Computed values

Compound	Space group	Theory	Formation energy from the elements [eV per atom]
BaRhSn	C2/m	r²SCAN	-0.67
K4U3Si4O17	C2/m	r2SCAN+U	-3.11
intermetallic TiIr6Al5	Immm	r²SCAN	-1.03
C20H12Cl4N2	P2_1/c	r2SCAN+rVV10	0.02
intermetallic Rh2Pt3	I4/mmm	r²SCAN	-0.03
KAc2NpO6(O2)	P2/m	r²SCAN	-2.79
PbPtH2F8	C2/m	r2SCAN+rVV10	-1.83
Li4Mn3Sb(PO4)4	P1	r2SCAN+U	-2.38